crystal  symmetry  case  functional  remark  result
(2×2)-O_fcc/Ir(111) at θ_O = 0.25  -  surface Ir atom (bonded to 9 Ir, and to C of the adsorbate; 1.0 Å below the adsorbate-free surface's top heavy atom) beside intact adsorbed Mo(CO)6, surface concentration Γ = 0.98 nm⁻²  r2SCAN on r2SCAN+rVV10 geometries  partly dissociated, with a bond stretched by over 18%; at best metastable, as a reacted form is lower; a bond of the surface opens  ground-state Bader charge of Ir 0.12 e; atoms-in-molecules (AIM) charge on Ir with the core vacancy present and its charge counted -0.06 e
Ir atom occupying an Hf site in amorphous Hf41Si11N48  -  mean value over the sites sampled  DFT (r2SCAN)  a learned potential made the glass  net Bader charge of Ir -0.66 e; volume enclosed by the zero-flux surfaces around Ir 21.9 Å3; magnetic moment of Ir 0.0 μ_B; nearest-neighbor distance of Ir 2.13 Å
Ru (ruthenium)  P63/mmc, no. 194  substitutional Ir solute on the Ru site at a coherent (10-11) twin boundary  DFT (r2SCAN)  -  Q_Bader of Ir on the tighter site of the fault plane -0.43 e; shortest Ir–neighbor bond length on the tighter site in the fault plane 2.549 Å; iridium Bader net charge away from the fault (bulk-like site) -0.43 e; distance between Ir and its closest neighboring atom, far from the fault 2.653 Å; relaxation volume at a bulk-like site far from the fault plane 0.7 Å3
one Ir atom on free-standing monolayer 1H-WSe2 with one Se vacancy in the upper face  -  where it lands from above  r2SCAN+rVV10  -  net Bader charge of Ir -0.56 e; Hirshfeld spin moment of Ir 0.55 μ_B; net spin moment 1 μ_B; shortest iridium–tungsten distance 2.50 Å
Cu (copper)  Fm-3m, no. 225  iridium at a substitutional copper site at the extrinsic stacking fault on the (111) plane  DFT (r2SCAN)  -  iridium Bader net charge at the nearest site to the fault plane -0.67 e; shortest interatomic distance from Ir at the site adjacent to the fault plane (closest site) 2.556 Å; iridium Bader net charge away from the fault (bulk-like site) -0.68 e; distance between Ir and its closest neighboring atom, far from the fault 2.558 Å; relaxation volume at a bulk-like site far from the fault plane 3.7 Å3
one Ir atom on free-standing monolayer h-BN with a Stone-Wales defect  -  where it lands from above  r2SCAN+rVV10  the atom heals the defect  net Bader charge of Ir -0.74 e; Hirshfeld spin moment of Ir 0.93 μ_B; net spin moment 1 μ_B; shortest iridium–boron distance 1.94 Å
interstitially incorporated Ir in amorphous NbN  -  atom relaxed after insertion at the largest voids, unweighted mean over sites  DFT (r2SCAN)  a learned potential made the glass  Bader charge of Ir at the transition state of the easiest hop -0.45 e; Bader volume of Ir at the saddle point of the lowest-barrier hop 19.7 Å3; magnetic moment of Ir at the saddle point of the lowest-barrier hop 0.0 μ_B; closest-atom distance from Ir at the transition state of the lowest-barrier diffusion hop 2.00 Å
CuAl2  I4/mcm  Ir on Al's site  DFT (r2SCAN)  -  Ir Bader charge -2.24 e; local magnetic moment on Ir 0.0 μ_B; trace of the relaxation volume tensor -4.9 Å3; closest Ir-Al contact 2.47 Å; closest Ir-Cu contact 2.71 Å
one Ir atom on free-standing monolayer 1H-MoS2 with one S vacancy in the upper face  -  where it lands from above  r2SCAN+rVV10  -  net Bader charge of Ir -0.30 e; Hirshfeld spin moment of Ir 0.79 μ_B; net spin moment 1 μ_B; shortest iridium–molybdenum distance 2.51 Å
interstitially incorporated Ir in amorphous TiB2  -  atom relaxed after insertion at the largest voids, unweighted mean over sites  DFT (r2SCAN)  a learned potential made the glass  atoms-in-molecules (AIM) charge on Ir in its relaxed site -0.74 e; volume of the Bader basin of Ir at its resting site 17.6 Å3; magnetic moment of Ir at its equilibrium site 0.0 μ_B; shortest interatomic distance from Ir after relaxation 2.11 Å
interstitially incorporated Ir in amorphous Ru72B28  -  atom relaxed after insertion at the largest voids, unweighted mean over sites  DFT (r2SCAN)  a learned potential made the glass  Bader charge of Ir at the transition state of the easiest hop -0.50 e; Bader volume of Ir at the saddle point of the lowest-barrier hop 16.0 Å3; magnetic moment of Ir at the saddle point of the lowest-barrier hop 0.0 μ_B; closest-atom distance from Ir at the transition state of the lowest-barrier diffusion hop 2.06 Å
Rh (rhodium)  Fm-3m, no. 225  Ir diffusion via vacancies, substitutional on the Rh site, paired with V_Rh  DFT (r2SCAN)  -  QB(Ir, TS) from Bader charge analysis -0.06 e; Ir magnetic moment at the saddle point 0.0 μ_B; relaxation volume at the saddle point -1.3 Å3; nearest iridium-rhodium distance at the transition state 2.46 Å